First-principles data

cubic zinc telluride was studied in r2SCAN+rVV10, where its spontaneous polarisation equals 0.0 μC/cm².
Within r2SCAN+rVV10, K3GeSe3 (C2/m) is found to have a mean on site force constant (K) of 29 N/m, a mean on site force constant (Ge) of 216 N/m and a mean on site force constant (Se) of 87 N/m.